Ag3Cd (space group P63/mmc), -1% uniaxial strain along [11-20] by PET-OMat-S (machine-learned potential) -> total energy per atom referenced to zero strain 0.312 meV/atom, uniaxial stress (+ tensile, − compressive) -0.571 GPa
KNaBi₂Hf₄O₁₂ (space group Pmm2, No. 25), +0.5% biaxial strain in the (100) plane by SevenNet-l3i5 (machine-learned potential) -> total energy per atom referenced to zero strain 0.531 meV/atom, avg. in-plane stress (+ = tension) 1.181 GPa
cobalt nickel boride (CoNi₃B₂) (space group C2, No. 5), -3.6% biaxial strain in the (100) plane by MACE-MPA-0 (machine-learned potential) -> total energy per atom referenced to zero strain 26.90 meV/atom, avg. in-plane stress (+ = tension) -13.71 GPa
iron cobalt boride (FeCoB₂) (space group P2₁/m, No. 11), +3% uniaxial strain along [100] by PET-OMat-S (machine-learned potential) -> total energy per atom referenced to zero strain 7.434 meV/atom, uniaxial stress (+ tensile, − compressive) 9.827 GPa
GeSb2Te4, sheet, +0.75% biaxial strain in its plane by PBEsol -> total energy per atom referenced to zero strain 0.798 meV/atom, average in-plane stress σ_2D (+ tensile, − compressive) 0.820 N/m
Co-Fe compound CoFe (space group Imma, No. 74), +1.6% biaxial strain in the (001) plane by MACE-MPA-0 (machine-learned potential) -> total energy per atom referenced to zero strain 7.012 meV/atom, avg. in-plane stress (+ = tension) 5.826 GPa
iron nickel silicide (FeNiSi₂) (space group Pmn2₁, No. 31), -4.5% biaxial strain in the (001) plane by PBEsol -> total energy per atom referenced to zero strain 56.87 meV/atom, avg. in-plane stress (+ = tension) -17.94 GPa
iridium germanide (Ir₃Ge₇) (space group Im3̄m, No. 229), +1% uniaxial strain along [001], other dimensions held by PET-MAD-S 1.6 (machine-learned potential) -> total energy per atom referenced to zero strain 1.235 meV/atom, uniaxial stress (+ tensile, − compressive) 2.270 GPa
barium iron vanadium oxide (Ba₂FeVO₆) (space group Pmm2, No. 25), -1.5% biaxial strain in the (100) plane by PBEsol (remark: doubtful) -> total energy per atom referenced to zero strain 2.466 meV/atom
CuAl₂O₂S₂ (space group Imma, No. 74), +0.5% uniaxial strain along [010] by SevenNet-l3i5 (machine-learned potential) -> total energy per atom referenced to zero strain 0.084 meV/atom, uniaxial stress (+ tensile, − compressive) 0.399 GPa
Ge₃Si (space group P3̄m1, No. 164), -1% biaxial strain in the (11-20) plane by LDA -> total energy per atom referenced to zero strain 2.426 meV/atom, avg. in-plane stress (+ = tension) -1.853 GPa
α-Al2O3 (space group R-3c), -2.4% biaxial strain in the (0001) plane by SevenNet-0 (machine-learned potential) -> total energy per atom referenced to zero strain 17.59 meV/atom, avg. in-plane stress (+ = tension) -13.86 GPa